First-principles data

pristine GaP(110), etch step *GaF2 + F2(g) → *GaF2-F + F (on 1 P), where F is shared with Ga (F2 splitting its F-F bond; once the site has reacted with 2 F2), in-plane cell area of 1.25 nm² by r2SCAN+rVV10 (remark: not checked against measurements; a surface atom is also pulled from its site) → reaction energy (from the separated reactants to the product) -6.12 eV
reaction WOCl4* + Si* → WOCl3* + SiCl* on Si-terminated tetragonal WSi2(112) precovered with 14.5 Si per nm², A = 1.24 nm² by optB88-vdW//rev-vdW-DF2 (remark: this method puts whole depositions too far uphill; the surface itself rearranges; the layer rearranges into a lower form than its reference; the search may have missed a lower arrangement of the layer) → reaction energy (each species adsorbed separately) -1.04 eV
SiCl4* → SiCl3* + Cl* on Ni-precovered, Si-terminated NiSi2(111) (15.6 Ni/nm²), A = 1.15 nm² by rev-vdW-DF2 (remark: not checked against measurements) → reaction energy (each species adsorbed separately) -1.05 eV
the reaction CH3C(O)CHC(CH2)O* → CH3CCHC(CH2)O* + O* on Al-terminated NiAl(100) by rev-vdW-DF2 (remark: not checked against measurements) → reaction energy (each species adsorbed separately) -0.34 eV
the reaction Mo(NH2)(PF3)3* → Mo(NH2)(PF3)2* + PF3* on Mo/N-terminated β-Mo2N(001) by RPBE//rev-vdW-DF2 (remark: this method puts whole depositions too far uphill) → reaction energy (each species adsorbed separately) 0.57 eV
mono-F-terminated Ge(100)-(2×1) (one F bonded to each dimer atom), etch step (*Ge)2(*GeF)GeF + F(g) → (*Ge)(*GeF)GeF2 + *Ge• (F• breaking the Ge-Ge back bond), cell area 1.28 nm² by HSE06-D3(BJ)//r2SCAN+rVV10 (remark: not checked against measurements; a structure isn't fully relaxed; its electronic state is in doubt) → reaction energy (from the separated reactants to the product) -2.77 eV
amorphous Zr2Al2O7, reaction Zr-O + HBr → Zr-Br + H-O of one molecule with one Zr-O bond, at one 2.17 Å bond picked for a low transition state and for a low product, with the attacked Zr bonded to 7 O, and the leaving O to 1 Al and 2 Zr at angles of 99° and 138° to the bond by PBE0-D3(BJ) on r2SCAN+rVV10 geometries (remark: the same calculation in r2SCAN+rVV10 missed its lab check on reaction energies; a learned potential made the glass; other bonds change too; the search is unsure in glasses with a metal; the molecule falls apart with no barrier; the attacked bond doesn't fully break) → reaction energy (from the free gas and the empty glass, negative if favourable) -0.66 eV
the reaction CH2CCN* → CH2CC* + N* on Al/Cu-terminated θ-CuAl2(101) by optB88-vdW//rev-vdW-DF2 (remark: not checked against measurements; the surface itself rearranges) → reaction energy (each species adsorbed separately) -0.96 eV
reaction AlH(CH3)2* → Al(CH3)2* + H* on Al-terminated γ-TiAl(110) precovered with 3.7 CH3CH(CH3)O per nm², A = 1.37 nm² by r2SCAN+rVV10//rev-vdW-DF2 (remark: this method puts whole depositions too far uphill; an adsorbed state may be short-lived; the layer rearranges into a higher form than its reference, and a lower one may exist; the search may have missed a lower arrangement of the layer; the slab's lower magnetic state isn't used) → reaction energy (each species adsorbed separately) -1.06 eV
on-surface decomposition of Al(N(CH3)2)3F* to Al(N(CH3)2)3* and F* on D0₂₃ ZrAl3(110) with Al termination by RPBE//rev-vdW-DF2 (remark: this method puts whole depositions too far uphill) → reaction energy (each species adsorbed separately) -0.36 eV
H/Si0.5Ge0.5(100)-(2×1) at a coverage of one H on each dimer atom, etch step (*Ge)2(*SiH)Ge• + SF4(g) → (*Ge)2(*SiH)GeF + SF3(g) (the dangling bond taking F from SF4), in-plane cell area of 1.22 nm² by r2SCAN+rVV10 (remark: not checked against measurements; a structure isn't fully relaxed; one random arrangement of the alloy) → reaction energy (from the separated reactants to the separated products) -0.78 eV, desorption energy of the gaseous product 0.39 eV
vitreous La2Si2O7, reaction La-O + NH3 → La-NH2 + H-O of one molecule with one La-O bond, attack at La in 8-fold O coordination, breaking a typical 2.64 Å bond to O, which has 1 Si and 3 La nearest neighbors and bond angles of 94°, 98° and 113° with that bond by r2SCAN on r2SCAN+rVV10 geometries (remark: the same calculation in r2SCAN+rVV10 missed its lab check on reaction energies; a learned potential made the glass; other bonds change too; the search is unsure in glasses with a metal; the attacked bond doesn't fully break) → reaction energy (from the free gas and the empty glass, negative if favourable) 1.38 eV
hydrogenated amorphous SiC with 42 atomic percent hydrogen (simulated as Si40C44H60), reaction Si-H + HBr → Si-Br + H2 of one molecule with one Si-H bond, for one reaction site picked to give a low-energy product, where H bonded to 1 Si is displaced from Si bonded to 1 H and 3 C, breaking a 1.49 Å bond by rev-vdW-DF2 on r2SCAN+rVV10 geometries (remark: the same calculation in r2SCAN+rVV10 missed its lab check on reaction energies; the glass is a bond-switching model) → reaction energy (from the free gas and the empty glass, with the by-product removed to the gas, negative if favourable) -1.07 eV
the reaction Ni(dmap)2* → Ni(dmap)* + dmap* on Al-terminated Ni2Al3(10-11), dmap: 1-dimethylamino-2-propoxide by rev-vdW-DF2 (remark: this method puts whole depositions too far uphill) → reaction energy (each species adsorbed separately) -0.92 eV
decomposition of surface-bound CH3CH2OH to surface-bound CH2CH2OH and H on Rh(111) with 9.9 coadsorbed F atoms per nm², A = 1.01 nm² by RPBE//rev-vdW-DF2 (remark: not checked against measurements) → reaction energy (each species adsorbed separately) 1.14 eV
(2×1)-reconstructed Si(100) surface with each dimer atom capped by a single H, etch step (*Si)2(*SiH)Si• + Br2(g) → (*Si)2(*SiH)SiBr + Br(g) (the dangling bond taking Br from Br2), in-plane cell area of 1.18 nm² by RPBE//r2SCAN+rVV10 (remark: not checked against measurements; without the halogen atom's spin-orbit coupling) → reaction energy (from the separated reactants to the separated products) -1.14 eV, reaction energy (from the separated reactants to the adsorbed products, before desorption) -1.38 eV